{"formula": "rhombohedral Cu4 Sc1 Si2", "sg": "R-3m, no. 166", "xc": "r2SCAN", "Sc 3d PDOS at E_F (states/eV/Sc atom)": 0.74, "Cu 3d PDOS at E_F (states/eV/Cu atom)": 0.14, "Si 3p PDOS at E_F (states/eV/Si atom)": 0.49}
{"formula": "hexagonal Ga3 Ir1 La3 Si2", "sg": "P-62m, no. 189", "xc": "r2SCAN", "N(E_F) including spin-orbit coupling [per eV per atom]": 0.26}
{"formula": "orthorhombic Fe10 Sc1 Si2", "sg": "Immm, no. 71", "xc": "r2SCAN", "G [GPa]": 87.0, "E [GPa]": 218, "Poisson's ratio": 0.26, "mass density [g/cm^3]": 6.74, "incompressibility K [GPa]": 149, "universal anisotropy index A^U": 0.12}
{"formula": "orthorhombic Bi2 Si2 Zr5", "sg": "Cmce, no. 64", "xc": "r2SCAN", "real part ε_1 of the complex permittivity for 633 nm light": 3.1, "dielectric loss factor ε″ at 633 nm wavelength": 16}
{"formula": "Bi3O3S", "sg": "R-3", "xc": "r2SCAN", "ρλ product along the least favorable axis [×10⁻¹⁶ Ω m²]": 69.5}
{"formula": "monoclinic Ba1 Rh1 Zn3", "sg": "C2/m, no. 12", "xc": "r2SCAN", "σ_abs/V for a small spherical nanoparticle in water at λ = 400–700 nm [μm²/μm³]": 27, "σ_abs/V for a small spherical nanoparticle in water at λ = 700–1350 nm [μm²/μm³]": 6.6}
{"formula": "monoclinic Au8 Cu2 In1", "sg": "C2/m, no. 12", "xc": "r2SCAN", "remark": "metallic, and in good metals electrons carry most of the heat", "ratio of bulk to shear moduli (K/G)": 6.42, "compressional wave velocity [km s⁻¹]": 3.22, "transverse sound velocity [km s⁻¹]": 1.16, "average sound velocity [km s⁻¹]": 1.31, "characteristic Debye temperature Θ [K]": 153, "minimum lattice thermal conductivity κ_min [W/m·K]": 0.47}
{"formula": "LaIrGe2", "sg": "Cmcm", "xc": "r2SCAN", "σ_abs/V for a small spherical nanoparticle in water at λ = 400–700 nm [μm²/μm³]": 18, "σ_abs/V for a small spherical nanoparticle in water at λ = 700–1350 nm [μm²/μm³]": 7.5}
{"formula": "Ti2IrIn", "sg": "P4/mmm", "xc": "r2SCAN", "maximum integrated spin magnetization within an atomic sphere [μB]": 0.56}
{"formula": "hexagonal Ge2 In3 Mg3 Pd1", "sg": "P-62m, no. 189", "xc": "r2SCAN", "plasma energy ħω_p [eV]": 4.11, "Fermi-surface rms average of v_F [×10⁵ m/s]": 8.52, "λ × ρ_0 [×10⁻¹⁶ Ω m²]": 27.4, "min. plasma freq. [eV]": 3.39, "maximum plasma energy ħω_p [eV]": 5.25, "ρ_0λ along the best axis [×10⁻¹⁶ Ω m²]": 18.6}
{"formula": "rhombohedral Ni8 Sb1 Sc3", "sg": "R3m, no. 160", "xc": "r2SCAN", "average volume per atom [Å³/atom]": 13.4}
{"formula": "tetragonal Pd1 Ru1", "sg": "P4/nmm, no. 129", "xc": "r2SCAN", "real part ε_1 of the complex permittivity for 633 nm light": -31, "dielectric loss factor ε″ at 633 nm wavelength": 39}